Calculated properties

With DFT (PBEsol), we obtain for the (010) surface of YTaSi2 [Pmc21] (10.6 Å film) a surface energy σ of 1.74 J/m2.

Calculations on a (010)-oriented surface of InGa3AlAs5 [Cm] (t_film = 8.3 Å) with DFT (PBE) yield a surface energy σ of 0.55 J/m2.

Calculations on a (110)-oriented surface of SiO2 [I-4] (t_film = 6.3 Å) with SevenNet-0 (machine-learned potential) yield a surface energy σ of 1.59 J/m2. In experiments on SiO2 (amorphous), the mean surface energy is 0.259 J/m² (296 K, heat of solution).

With MEAM (force field), we obtain for a (110)-oriented surface of Nb (t_film = 9.4 Å) a surface energy σ of 2.25 J/m2. Experimentally, Nb (Im-3m) has a mean surface energy of 2.1 J/m² (high temperature, near melting point).

Calculations on a (110)-oriented surface of MnFe [P4/mmm] (t_film = 6.9 Å) with DFT (PBEsol) (remark: doubtful) yield a surface energy σ of 3.82 J/m2.

With DFT (PBEsol), we obtain for a (010)-oriented surface of ordered In0.5Al0.5N [Pmc21] (t_film = 5.8 Å) a surface energy σ of 1.52 J/m2.

With AM05, we obtain for a (11-20)-oriented surface of CaMg [R-3m] (t_film = 11.1 Å) a surface energy σ of 0.69 J/m2.

With DFT (PBE), we obtain for the (11-20) surface of Si2CGe [P3m1] (7.0 Å film) a surface energy σ of 0.34 J/m2.

Calculations on the (0001) surface of ilmenite-type MgSnO3 [R-3] (18.8 Å film) with DFT (PBE) (remark: doubtful: it includes the strain energy of another functional's geometry) yield a surface energy σ of 0.88 J/m2.

Calculations on a (010)-oriented surface of NaAlO2 [Pna21] (t_film = 7.1 Å) with AM05 (remark: doubtful: it includes the strain energy of another functional's geometry) yield a surface energy σ of 1.48 J/m2.

Calculations on a (001)-oriented surface of PdF2 [Pa-3] (t_film = 7.9 Å) with DFT (PBE) (remark: doubtful: it includes the strain energy of another functional's geometry) yield a surface energy σ of 0.06 J/m2.

With PET-MAD-S 1.6 (machine-learned potential), we obtain for a (100)-oriented surface of MnP-type WP [Pnma] (t_film = 8.5 Å) a surface energy σ of 2.48 J/m2.